First-principles data

amorphous InGaZnO<sub>4</sub> generated with a cooling rate of 3 K/ps, no defects by r²SCAN with semicore states (remark: such values missed their lab check; a learned potential made the glass) → site-averaged absolute NQCC (C_Q) of O-17, mean across 7 quenched structures 3.64 MHz, lowest per-sample mean magnitude of the ¹⁷O nuclear quadrupole coupling constant C_Q across 7 quenched samples 3.33 MHz, mean absolute C_Q(¹⁷O), max. of 7 quenched samples 3.85 MHz, scatter (1σ) of the mean size of the quadrupole coupling C_Q of ¹⁷O (over 7 quenched samples) 0.16 MHz, mean size of the quadrupole coupling C_Q of ⁶⁷Zn (mean over 7 quenched samples) 22.5 MHz, mean size of the quadrupole coupling C_Q of ⁶⁷Zn (lowest of 7 quenched samples) 21.3 MHz